Simulation summary

formula & space group & theory & formation energy from the elements [eV per atom] \\
\hline
zirconium oxide Zr₂O & P4₂/mnm, #136 & r2SCAN meta-GGA & -1.9 \\
CsMnP₆O₁₈ & P1̄, #2 & r2SCAN+U & -2.2 \\
Sc₂Ti₂O₅Se₂ & I4/mmm, #139 & r2SCAN meta-GGA & -2.9 \\
B2 HoZn & - & r2SCAN meta-GGA & -0.4 \\